BaYO(BO3) (Amm2) / HSE / net magnetization: 0.00 μB/atom
ZnSc3HfNb5N10 (C2221) / r²SCAN / net magnetization: 0.00 μB/atom